With r2SCAN ΔSCF on r2SCAN+rVV10 geometries, we obtain for a Ti atom (in I3Ti; bonded to 3 I, and to 2 O of the surface) of reacted TiI4 (split into I3Ti (on O and Zr) and I (on Zr)) on bare monoclinic ZrO2(-111) (coverage 0.75 per nm²) (remark: not checked against measurements; other products may be lower; less sure for a transition metal in a compound) an initial-state part of the Ti 2p3/2 shift (relative to Ti bonded to 4 I in gaseous titanium tetraiodide) of -0.23 eV.